DFT results

Task: estimate the HSE06 ΔSCF result for a Si atom (bonded to 4 Si at 2.35 to 2.44 Å; 1.4 Å from the defect's centre; 0.8 Å into the Si from the interface) at an O vacancy (charge 0; 0.2 Å into the amorphous SiO2 from the interface) in a stack of SiO2/Si(110) (remark: atoms' shifts narrowly missed their lab check; one small model of the interface; the frozen core made Si's shifts 12% too large in test molecules).
Answer: Si 2p binding energy shift with respect to the same atom without the defect -0.75 eV